Calculated properties

| Formula | Case | Theory | Remark | EB(Ir 4f7/2) (EF = 0, calibrated to one experimental line) [eV] | Ir 4f7/2 binding energy shift relative to the substrate peak [eV] | Ir 4f7/2 CLS in the initial-state approximation, relative to the substrate peak [eV] | Final-state component of the Ir 4f7/2 CLS (referenced to the substrate line) [eV] |
|---|---|---|---|---|---|---|---|
| Ir(111) slab with a p(2×2) array of O adatoms in threefold fcc positions (¼ monolayer) | surface Ir atom (bonded to H and 9 Ir; 1.2 Å below the adsorbate-free surface's top heavy atom) beside intact adsorbed SiMe4, surface concentration Γ = 0.98 nm⁻² | r2SCAN ΔSCF on r2SCAN+rVV10 geometries | its lab check passed, but had no case like this | 60.32 | -0.49 | -0.52 | 0.03 |